{"compound": "Mg4SiGeO8", "space_group": "No. 216", "system": "(001) plane strained biaxially by -0.75%", "method": "r²SCAN", "volume per atom [Å³/atom]": 9.6}
{"compound": "NiCo2TiO6", "space_group": "No. 146", "method": "r²SCAN", "volume per atom [Å³/atom]": 9.4}